r²SCAN+rVV10 predicts that a substrate-free HfO₂ film with a thickness of 8 cation layers, cut parallel to the (101) plane of the polar Pca21 crystal (polar axis: c, cell area: 36 Å², adsorbed H₂O: 1 per face, H⁺ moved from positive to negative face: 1) (remark: not checked against measurements) has an E_surf (mean of both faces, relative to the crystal and free H2O at 0 K) of 1.11 J/m^2, a ΔE vs. bulk m-phase (P21/c) and free H₂O at 0 K of 361.3 meV per cation, a parent-crystal ΔE vs. bulk monoclinic (P21/c) of 44.8 meV per cation and a total adsorption energy E_ads of H₂O per cell, referenced to the clean film (negative = exothermic) of -5.702 eV.
LDA on r²SCAN+rVV10 geometries predicts that a free-standing (-101) film of 8 cation layers cut from monoclinic (P21/c) ZrO2 (at +3% biaxial strain, bare) (remark: not checked against measurements) has an E_surf (mean of both faces, relative to the equally strained crystal) of 1.32 J/m^2, an energy above the unstrained bulk P21/c phase of 504.6 meV per cation, a bulk energy difference ΔE (equally strained parent crystal minus unstrained monoclinic P21/c) of 116.8 meV per cation and a vacuum-level difference ΔE_vac between the two sides (absolute value) of 0.00 eV.
PBEsol on r²SCAN+rVV10 geometries gives an unsupported (101̄0) nanosheet of 6 cation layers taken from the wurtzite polymorph of AlN (P6_3mc) (2×1 supercell, 2 H₂O adsorbed on each surface per 31 Å² cell) (remark: the same calculation in r2SCAN+rVV10 missed its lab check) an E_surf (mean of both faces, relative to the crystal and free H2O at 0 K) of -0.87 J/m^2 and a total-energy change on adsorption per H₂O added to the pristine slab (negative if stabilizing) of -3.099 eV.
LDA on r²SCAN+rVV10 geometries predicts that a free-standing (1̄01) slab of monoclinic (P21/c) Hf₀.₅Zr₀.₅O₂ with 6 cation layers (layered order with Hf and Zr each on every other plane, no surface passivation) (remark: not checked against measurements) has an E_surf (mean of both faces) of 1.52 J/m^2, an excess energy over the monoclinic bulk crystal (space group P21/c) of 555.9 meV per cation and a vacuum-level difference ΔE_vac between the two sides (absolute value) of 0.00 eV.
PBEsol on r²SCAN+rVV10 geometries gives brookite TiO₂(001) (Pbca, free-standing slab, 6 cation layers) (orientation given for a 9.2 × 5.4 × 5.1 Å bulk cell, each surface carrying 2 adsorbed HF per 50 Å²) (remark: not checked against measurements) an E_surf (mean of both faces, relative to the crystal and free HF at 0 K) of 0.02 J/m^2 and a total-energy change on adsorption per HF added to the pristine slab (negative if stabilizing) of -1.583 eV.
LDA on r²SCAN+rVV10 geometries gives an isolated slab of 6 cation layers cut parallel to the (2̄01) plane of β-Ga₂O₃ (space group C2/m) (indexed with a = 12.2 Å, b = 3.0 Å, c = 5.8 Å, clean slab biaxially strained by +2%) (remark: not checked against measurements) an E_surf (mean of both faces, relative to the equally strained crystal) of 0.97 J/m^2, an energy relative to the bulk β (C2/m) phase without strain of 272.3 meV per cation, an energy of the equally strained crystal that it was cut from relative to the bulk β (C2/m) phase without strain of 37.6 meV per cation and a vacuum-level difference ΔE_vac between the two sides (absolute value) of 0.00 eV.
r²SCAN on r²SCAN+rVV10 geometries gives an unsupported (0001) nanosheet of 6 cation layers taken from the wurtzite polymorph of GaN (P6_3mc) (2 by 2 cell, the positive face taking up 3 Cl⁻ and the negative face the same number of H⁺ for every 35 Å²) (remark: not checked against measurements) an E_surf (mean of both faces, relative to the crystal and free HCl at 0 K) of -0.08 J/m^2, an energy relative to bulk wurtzite (P63mc) and isolated HCl at 0 K of -14.4 meV per cation and a reaction energy relative to the bare film per pair of charges added to the surfaces, with uptake of HCl (negative if favorable) of -4.934 eV.
HSE06 on r²SCAN+rVV10 geometries predicts that a free-standing (11-20) film of 3 cation layers cut from α (corundum, R-3c) Al2O3 (indexed on a 4.8 × 4.8 × 13.0 Å cell, bare) (remark: not checked against measurements; it may have no barrier to the lower form; only metastable) has an E_surf (mean of both faces) of 2.09 J/m^2, an energy relative to the bulk α (corundum, R-3c) phase of 772.0 meV per cation and a vacuum-level difference ΔE_vac between the two sides (absolute value) of 0.00 eV.
LDA on rescaled PBEsol geometries gives cobalt disilicide(335) (CaF₂ structure, non-reconstructed, cut off-axis from (111), complete Si–Co–Si sandwich atop each terrace, step-edge termination with the next-to-lowest PBEsol energy midway between the Si-rich and Co-rich limits, fewest neighbors on Si (5), no excess of either element) (remark: not checked against measurements) an E_surf of 2.21 J/m^2.
rev-vdW-DF2 predicts that tantalum disilicide(112̄0) (P6₄22, hexagonal) (outer planes as cut: TaSi2/Si2/Ta2/Si2 at depths of 0.0/1.1/1.2/1.3 Å) (remark: not checked against measurements) has an E_surf of 2.44 J/m^2.
LDA on r²SCAN+rVV10 geometries predicts that an unsupported (100) nanosheet of 8 cation layers taken from cubic rock-salt MgO (Fm-3m) (2×2 cell, with 1 × (O replaced by 2 F) on each face per 35 Å² cell) (remark: not checked against measurements) has an E_surf (mean of both faces, relative to the crystal and free HF and H2O at 0 K) of 0.59 J/m^2, an energy relative to the bulk rock salt (Fm-3m) phase and free HF and H2O at 0 K of 81.1 meV per cation, a reaction energy relative to the bare film per O replaced by 2 F, consuming HF and releasing H₂O (negative if favorable) of -1.315 eV and a vacuum-level difference ΔE_vac between the two sides (absolute value) of 0.00 eV.
r²SCAN on r²SCAN+rVV10 geometries gives a free-standing (111) film of 3 cation layers cut from cubic (fluorite, Fm-3m) CeO2 (bare) (remark: not checked against measurements) an E_surf (mean of both faces) of 0.84 J/m^2, an energy relative to the bulk cubic (fluorite, Fm-3m) phase of 448.1 meV per cation and a vacuum-level difference ΔE_vac between the two sides (absolute value) of 0.01 eV.
optB88-vdW//rev-vdW-DF2 gives hafnium monosilicide(111) (Pnma, orthorhombic) (outer planes as cut: Hf/Si/Si/Hf at depths of 0.0/0.7/1.0/1.7 Å, axes: 6.9 × 3.8 × 5.2 Å) (remark: not checked against measurements) an E_surf of 2.26 J/m^2.
r²SCAN+rVV10//rev-vdW-DF2 gives tungsten disilicide(103) (I4/mmm, tetragonal) (axes: 3.2 × 3.2 × 7.9 Å) (remark: not checked against measurements) an E_surf of 2.86 J/m^2.
LDA on rescaled PBEsol geometries gives titanium nitride(223) (Fm3̄m, cubic) (off-axis (111) (N termination), non-reconstructed, step termination of lowest PBEsol energy at midpoint μ, min. coordination 3 at N, nitrogen deficiency of 0.33 atoms/period after accounting for bulk and terraces) (remark: not checked against measurements) an E_surf (chemical potentials midway between the pure elements' limits) of 3.70 J/m^2.
optB88-vdW//rev-vdW-DF2 predicts that scandium monosilicide(111) (Cmcm, orthorhombic) (outer planes as cut: Sc/Si/Si/Sc at depths of 0.0/0.1/1.9/2.0 Å, axes: 4.0 × 9.9 × 3.7 Å) (remark: not checked against measurements) has an E_surf of 1.95 J/m^2.